Computed values

We ran DFT (r2SCAN) on the Pt-Ag-Sn compound PtAg₂₄Sn₇ (Imm2, No. 44) and found that its bulk elastic modulus is 93 GPa.